Simulation summary

When the (10-11) surface of Li2MoO4 (R-3) (ending in O over Li, Mo, O, Li (out of LiO) and 2 O and, on the other side, ending in O (out of LiO) over Li, Li, O, Mo, O, O and O) is calculated with DFT-r2SCAN, the γ_avg is 0.55 J m⁻², the position of filled surface states above the valence band edge is 0.94 eV and the mean tensile surface stress τ (in-plane average) is -0.3 N/m.
We ran DFT-r2SCAN on the (01-11) surface of Sr3ZnNb2O9 (P-3m1) (ending in Sr2O2 (out of Sr3O3) over ZnNb2O6 and, on the other side, ending in SrO (out of Sr3O3) over ZnNb2O6) and found that its γ_avg is 1.06 J m⁻² and its mean tensile surface stress τ (in-plane average) is 1.1 N/m.
When the (100) facet of D03 Fe3Ga (terminated by 2 Fe over FeGa and, on the other side, terminated by FeGa over 2 Fe) is calculated with DFT-r2SCAN, the γ_avg is 2.01 J m⁻² and the mean tensile surface stress τ (in-plane average) is 2.6 N/m.
We ran DFT-r2SCAN on the (101) facet of CaGePRu2 (I4mm) (terminated by Ca over Ru and, on the other side, terminated by Ru over P) and found that its γ_avg is 1.87 J m⁻² and its mean tensile surface stress τ (in-plane average) is 0.9 N/m.
When the (211) facet of Ca3Ga4Ni4 (I-43m) (terminated by Ca (out of CaNiGa) over Ga and, on the other side, terminated by NiGa (out of CaNiGa) over 2 Ni) is calculated with DFT-r2SCAN, the γ_avg is 1.25 J m⁻² and the mean tensile surface stress τ (in-plane average) is 1.1 N/m.
When the (110) facet of C8H8BF2LiN2O4 (P21/m) (terminated by F over H (out of CH2), BO (out of BOF), F (out of NF), C, H, COH (out of COH3), CO (out of COH) and C2H and, on the other side, terminated by H (out of COH) over 2 H (out of COH3), N (out of NF), C, F, C, CH (out of CH2), CH2, C, BO (out of BOF) and C) is calculated with r²SCAN+rVV10, the γ_avg is 0.22 J m⁻², the position of filled surface states above the valence band edge is 0.95 eV, the energy separation of unfilled surface states below the conduction-band bottom is 0.67 eV and the mean tensile surface stress τ (in-plane average) is 0.0 N/m.
When the (321) facet of aluminate sodalite Al6Cd4O12Te (terminated by O over half a layer of O, Al (out of CdAl2Te) and Cd and, on the other side, terminated by CdAlTe (out of CdAl2Te) over half a layer of O and Al2O3) is calculated with DFT-r2SCAN, the γ_avg is 1.35 J m⁻² and the mean tensile surface stress τ (in-plane average) is -0.1 N/m.
When the (001) facet of Ag2CuPSe4 (I-4) (terminated by Ag (out of AgCu) over 2 Se and, on the other side, terminated by Cu (out of AgCu) over 2 Se) is calculated with DFT-r2SCAN, the γ_avg is 0.26 J m⁻² and the mean tensile surface stress τ (in-plane average) is 0.4 N/m.
When the (0001) facet of AsHgSb (R3m) (terminated by Hg over Sb and, on the other side, terminated by As over Sb) is calculated with r²SCAN+rVV10, the γ_avg is 0.23 J m⁻² and the mean tensile surface stress τ (in-plane average) is 0.6 N/m.
We ran DFT-r2SCAN on the (001) facet of FeGe3La (I4mm) (terminated by 2 Ge over Fe and, on the other side, terminated by Ge over La) and found that its γ_avg is 1.11 J m⁻² and its mean tensile surface stress τ (in-plane average) is 1.3 N/m.
We ran DFT-r2SCAN on the (100) surface of ThRh4B4 (P42/nmc) (ending in B over 2 Rh and, on the other side, ending in ThRh2B2 over B) and found that its γ_avg is 2.24 J m⁻² and its mean tensile surface stress τ (in-plane average) is 1.5 N/m.
When the (0001) facet of BNi4Pr (P6/mmm) (terminated by PrNi2 over 3 Ni and, on the other side, terminated by 3 Ni over PrB2) is calculated with DFT-r2SCAN, the γ_avg is 1.80 J m⁻² and the mean tensile surface stress τ (in-plane average) is 1.3 N/m.
When the (100) facet of CsCl-type CdY (terminated by Y over Cd and, on the other side, terminated by Cd over Y) is calculated with DFT-r2SCAN, the γ_avg is 1.25 J m⁻² and the mean tensile surface stress τ (in-plane average) is 1.1 N/m.
When the (10-11) facet of Al7Au3Nd (R-3c) (terminated by Al over AuAl and Al and, on the other side, terminated by Al over AuAl and Nd) is calculated with DFT-r2SCAN, the γ_avg is 1.32 J m⁻² and the mean tensile surface stress τ (in-plane average) is 0.2 N/m.
We ran DFT-r2SCAN on the (10-10) facet of As3Rh6SiSr (P-6m2) (terminated by half a layer of As over Rh) and found that its γ_avg is 1.33 J m⁻² and its mean tensile surface stress τ (in-plane average) is 1.6 N/m.
When the (100) facet of Al2InN3 (Cmc21) (terminated by InN over Al and, on the other side, terminated by Al over N) is calculated with DFT-r2SCAN, the γ_avg is 2.03 J m⁻², the position of filled surface states above the valence band edge is 0.24 eV, the energy separation of unfilled surface states below the conduction-band bottom is 0.68 eV and the mean tensile surface stress τ (in-plane average) is 0.3 N/m.